1. monoclinic Al3AsGa3N5 (No. 8), +1% (001) biaxial strain: GGA-PBE lattice parameter along the a axis 12.45 Å, b-axis lattice constant 3.331 Å, length of lattice vector c 7.821 Å, crystallographic density D_x 4.632 g/cm³, average nearest-neighbor distance 1.993 Å, minimum first-shell distance around Ga 1.972 Å
2. t-hafnium(IV) oxide: GGA-PBE lattice parameter along the a axis 3.589 Å, length of lattice vector c 5.229 Å, crystallographic density D_x 10.38 g/cm³, average nearest-neighbor distance 2.064 Å, minimum first-shell distance around Hf 2.064 Å, longest Hf bond length in the first coordination shell 2.064 Å [lab value: HfO2 (phase not stated): density = 10.1 g/cm³]
3. tetragonal LaScO3 (lanthanum scandium oxide) (No. 140), pressure: 2.5 GPa: GGA-PBEsol lattice parameter along the a axis 5.617 Å, length of lattice vector c 8.080 Å, crystallographic density D_x 6.040 g/cm³, average nearest-neighbor distance 2.128 Å, minimum first-shell distance around La 2.457 Å, longest La bond length in the first coordination shell 2.457 Å [lab value: LaScO3 (perovskite, Pnma) at ambient pressure: density = 5.786 g/cm³ (from unit-cell volume)]
4. orthorhombic O4SiSn (No. 65), +0.75% (001) biaxial strain: GGA-PBEsol lattice parameter along the a axis 6.322 Å, b-axis lattice constant 6.485 Å, length of lattice vector c 2.942 Å, crystallographic density D_x 5.803 g/cm³, average nearest-neighbor distance 1.846 Å, minimum first-shell distance around Si 1.775 Å
5. orthorhombic FeMn2Ni4Pt (No. 25): GGA-PBEsol lattice parameter along the a axis 3.577 Å, b-axis lattice constant 3.581 Å, length of lattice vector c 7.175 Å, crystallographic density D_x 10.76 g/cm³, average nearest-neighbor distance 2.493 Å
6. orthorhombic GeO4Ti (No. 65): GGA-PBE lattice parameter along the a axis 6.478 Å, b-axis lattice constant 6.505 Å, length of lattice vector c 2.920 Å, crystallographic density D_x 4.980 g/cm³, average nearest-neighbor distance 1.930 Å
7. rhombohedral CHf2N (No. 166): GGA-PBE lattice parameter along the a axis 3.248 Å, length of lattice vector c 15.92 Å, crystallographic density D_x 13.11 g/cm³, average nearest-neighbor distance 2.291 Å, minimum first-shell distance around Hf 2.285 Å, longest Hf bond length in the first coordination shell 2.310 Å
8. tetragonal HfO6Sr2Zr (No. 123), pressure: 8 GPa: r²SCAN lattice parameter along the a axis 4.070 Å, length of lattice vector c 8.142 Å, crystallographic density D_x 6.660 g/cm³, average nearest-neighbor distance 2.198 Å
9. rhombohedral Ag2I3 (No. 167), pressure: 4 GPa: GGA-PBE lattice parameter along the a axis 7.232 Å, length of lattice vector c 19.56 Å, crystallographic density D_x 6.706 g/cm³, average nearest-neighbor distance 2.900 Å, minimum first-shell distance around Ag 2.900 Å, longest Ag bond length in the first coordination shell 2.928 Å
10. trigonal S4Se4Sn3V (No. 164), -1% [1-100] uniaxial strain: PBE+D3(BJ) lattice parameter along the a axis 3.631 Å, length of lattice vector c 23.32 Å, crystallographic density D_x 5.274 g/cm³, average nearest-neighbor distance 2.578 Å, minimum first-shell distance around S 2.566 Å, longest S bond length in the first coordination shell 2.582 Å
11. Sr3Ti4V2O15 (P1): PBE+U lattice parameter along the a axis 3.862 Å, b-axis lattice constant 8.651 Å, length of lattice vector c 9.460 Å
12. GeSc2SeTe3 (Imm2), at 0.5 GPa: r²SCAN lattice parameter along the a axis 5.763 Å, b-axis lattice constant 5.797 Å, length of lattice vector c 11.61 Å, crystallographic density D_x 5.346 g/cm³, average nearest-neighbor distance 2.809 Å, minimum first-shell distance around Se 2.678 Å
13. hexagonal Au2CuSn3 (No. 193), +1% (0001) biaxial strain: GGA-PBEsol lattice parameter along the a axis 7.439 Å, length of lattice vector c 5.361 Å, crystallographic density D_x 10.52 g/cm³, average nearest-neighbor distance 2.688 Å, minimum first-shell distance around Cu 2.681 Å, longest Cu bond length in the first coordination shell 2.695 Å
14. tetragonal CoHfNiSi2 (No. 119), -2.4% (001) biaxial strain: GGA-PBEsol lattice parameter along the a axis 3.602 Å, length of lattice vector c 9.904 Å, crystallographic density D_x 9.104 g/cm³, average nearest-neighbor distance 2.347 Å, minimum first-shell distance around Co 2.235 Å, longest Co bond length in the first coordination shell 2.235 Å
15. monoclinic C4NbTa3 (No. 12), -0.8% [010] uniaxial strain: r²SCAN lattice parameter along the a axis 10.51 Å, b-axis lattice constant 3.135 Å, length of lattice vector c 5.489 Å, crystallographic density D_x 12.76 g/cm³, average nearest-neighbor distance 2.226 Å, minimum first-shell distance around Ta 2.220 Å
16. triclinic Cr3NbO7 (No. 2): PBE+U lattice parameter along the a axis 6.054 Å, b-axis lattice constant 6.497 Å, length of lattice vector c 6.885 Å
17. orthorhombic IrMnNbNi (No. 25), -1% [100] uniaxial strain: GGA-PBEsol lattice parameter along the a axis 2.702 Å, b-axis lattice constant 3.707 Å, length of lattice vector c 5.348 Å, crystallographic density D_x 12.36 g/cm³, average nearest-neighbor distance 2.573 Å, minimum first-shell distance around Mn 2.609 Å
18. rhombohedral NaS3Ta (No. 160), pressure: 2 GPa: r²SCAN lattice parameter along the a axis 6.748 Å, length of lattice vector c 8.474 Å, crystallographic density D_x 4.474 g/cm³, average of the 12 shortest interatomic distances from the Na site 3.416 Å
19. orthorhombic NbS8Ta2V (No. 47), -1% (001) biaxial strain: GGA-PBEsol lattice parameter along the a axis 3.251 Å, b-axis lattice constant 8.256 Å, length of lattice vector c 8.420 Å, crystallographic density D_x 5.600 g/cm³, average nearest-neighbor distance 2.370 Å, minimum first-shell distance around S 2.312 Å
20. monoclinic SrRuO3 (monostrontium ruthenate) (No. 12): GGA-PBE lattice parameter along the a axis 9.720 Å, b-axis lattice constant 5.612 Å, length of lattice vector c 7.896 Å, crystallographic density D_x 5.981 g/cm³, average nearest-neighbor distance 2.150 Å, cell angle beta (conventional cell) 113.7 degrees [lab value: SrRuO3 (orthorhombic, Pnma): density = 6.484 g/cm³]
21. orthorhombic B4CoFe3 (No. 44), +0.5% [100] uniaxial strain: GGA-PBE lattice parameter along the a axis 2.939 Å, b-axis lattice constant 2.937 Å, length of lattice vector c 14.83 Å, crystallographic density D_x 6.997 g/cm³, average nearest-neighbor distance 1.963 Å, minimum first-shell distance around B 1.798 Å
22. monoclinic GeNiPtSi (No. 6), -1% (100) biaxial strain: GGA-PBEsol lattice parameter along the a axis 5.535 Å, b-axis lattice constant 3.439 Å, length of lattice vector c 5.817 Å, crystallographic density D_x 10.63 g/cm³, average nearest-neighbor distance 2.347 Å, minimum first-shell distance around Pt 2.372 Å
23. hexagonal Cu2SeTe (No. 187): GGA-PBEsol lattice parameter along the a axis 3.998 Å, length of lattice vector c 5.226 Å, crystallographic density D_x 7.659 g/cm³, average nearest-neighbor distance 2.588 Å, minimum first-shell distance around Te 2.675 Å, longest Te bond length in the first coordination shell 2.675 Å
24. orthorhombic CoFe2Mn (No. 65), +1.5% (100) biaxial strain: GGA-PBEsol lattice parameter along the a axis 2.719 Å, b-axis lattice constant 4.009 Å, length of lattice vector c 8.051 Å, crystallographic density D_x 8.538 g/cm³, average nearest-neighbor distance 2.422 Å, minimum first-shell distance around Fe 2.422 Å
25. orthorhombic CrO7Si2Tm (No. 67): PBE+U lattice parameter along the a axis 7.665 Å, b-axis lattice constant 13.33 Å, length of lattice vector c 4.569 Å
26. tetragonal CuPd3 (No. 139): GGA-PBEsol lattice parameter along the a axis 3.790 Å, length of lattice vector c 7.708 Å, crystallographic density D_x 11.48 g/cm³, average nearest-neighbor distance 2.680 Å
27. rhombohedral Al2BiLaO6 (No. 155): GGA-PBE lattice parameter along the a axis 5.413 Å, length of lattice vector c 13.14 Å, crystallographic density D_x 7.438 g/cm³, average nearest-neighbor distance 2.028 Å, minimum first-shell distance around O 1.922 Å, longest O bond length in the first coordination shell 1.933 Å
28. rhombohedral Cd3Hg2Te7Zn2 (No. 160), +1.5% (0001) biaxial strain: GGA-PBE lattice parameter along the a axis 4.669 Å, length of lattice vector c 78.21 Å, crystallographic density D_x 5.946 g/cm³, average nearest-neighbor distance 2.807 Å, minimum first-shell distance around Zn 2.676 Å, longest Zn bond length in the first coordination shell 2.800 Å
29. monoclinic Al2As5In3 (No. 8), +3% (100) biaxial strain: GGA-PBE lattice parameter along the a axis 14.04 Å, b-axis lattice constant 4.369 Å, length of lattice vector c 10.70 Å, crystallographic density D_x 4.575 g/cm³, average nearest-neighbor distance 2.581 Å, minimum first-shell distance around As 2.508 Å
30. B2 nickel monoaluminide, pressure: 8 GPa: r²SCAN lattice parameter along the a axis 2.822 Å, crystallographic density D_x 6.328 g/cm³, average nearest-neighbor distance 2.444 Å, minimum first-shell distance around Ni 2.444 Å, longest Ni bond length in the first coordination shell 2.444 Å, dilatation ΔV/V -4.050 % [lab value: NiAl (B2, Pm-3m) at ambient pressure: a = 2.887 Å; NiAl (Pm-3m) at ambient pressure: density = 5.86 g/cm³]
31. tetragonal AsBiGa2 (No. 115): r²SCAN lattice parameter along the a axis 5.265 Å, length of lattice vector c 3.274 Å, crystallographic density D_x 7.747 g/cm³, average nearest-neighbor distance 2.725 Å, minimum first-shell distance around Bi 2.882 Å, longest Bi bond length in the first coordination shell 3.368 Å
32. orthorhombic PdPt3Si2 (No. 38), +2% (010) biaxial strain: GGA-PBEsol lattice parameter along the a axis 7.311 Å, b-axis lattice constant 10.84 Å, length of lattice vector c 6.560 Å, crystallographic density D_x 14.33 g/cm³, average nearest-neighbor distance 2.418 Å, minimum first-shell distance around Pd 2.488 Å